At the PBEsol level, ordered Mg₀.₂₅Cd₀.₅Zn₀.₂₅Se (space group R3m) shows a lowest Γ-point phonon frequency excluding acoustic modes (imaginary reported as negative) of 30.12 1/cm. According to PBEsol, ZrSi₃O₈ (space group P-4m2) (at p = 6 GPa) has an average volume per atom of 19 A^3/atom. According to SevenNet-0 (machine-learned potential), an atomically thin sheet of VSe₂ (vanadium selenide) (biaxial strain ε∥ = -1%) has a lowest Γ-point phonon frequency excluding acoustic modes (imaginary reported as negative) of 112.3 1/cm. At the PBEsol level, RbTlO (rubidium thallium oxide) (space group P4/nmm) shows a density of 5.471 g/cm^3, a nearest-neighbor distance averaged over all atoms of 2.316 angstrom, a unit-cell edge length a of 5.076 angstrom, a c of 7.207 angstrom and an average first-shell bond length around the Tl site of 2.077 angstrom. At the optB88-vdW level, Hf₃NbO₈ (hafnium niobium oxide) (space group Pmm2) (remark: doubtful) shows a D(E) averaged from about 0.4 eV below to about 0.4 eV above EF of 0.302 states/eV per atom. At the MACE-MPA-0 (machine-learned potential) level, NiCd₂ZnSe₄ (nickel cadmium zinc selenide) (space group Pm) shows a G_VRH of 13.78 GPa and a VRH Young's modulus of 37.63 GPa. According to LDA, KBaZrNbO₆ (space group F-43m) (+1.6% (001) biaxial strain, out-of-plane dimension fixed) has a directional harmonic mean hole mass ⟨1/mh*⟩⁻¹ of 1.355 mₑ, an E_strained − E_unstrained of 9.670 meV atom⁻¹ and a direction-averaged in-plane stress σip (positive for tension) of 7.009 GPa. According to PET-MAD-S 1.6 (machine-learned potential), rhombohedral Sb (space group R-3m) (biaxial ε∥ = +0.5%, (0001) plane) has an E_strained − E_unstrained of 0.361 meV atom⁻¹ and a direction-averaged in-plane stress σip (positive for tension) of 0.377 GPa. According to LDA, MnP-type CrP (+1.5% (001) biaxial strain, out-of-plane dimension fixed) has a D(E) averaged from about 0.2 eV below to about 0.2 eV above EF of 0.833 states/eV per atom, an E_strained − E_unstrained of 8.210 meV atom⁻¹ and a direction-averaged in-plane stress σip (positive for tension) of 7.238 GPa. According to PBEsol, MgFe2O4 (space group I41/amd) has a density of 4.494 g/cm^3, a nearest-neighbor distance averaged over all atoms of 1.981 angstrom, a unit-cell edge length a of 5.858 angstrom, a c of 8.612 angstrom and a mean Mg-site bond distance (CN = 4) of 1.979 angstrom. As measured, MgFe2O4 (spinel, Fd-3m) has a density of 4.52 g/cm³ (X-ray density). According to LDA, ordered PbSe₀.₇₅Te₀.₂₅ (space group P4mm) (remark: doubtful: the gap is so narrow that the bands may be inverted) has an effective mass of electrons of 0.36 mₑ. At the r2SCAN level, Ta₄WTi₂C₇ (tantalum tungsten titanium carbide) (space group Cm) shows a ΔEf of -0.7 eV atom⁻¹.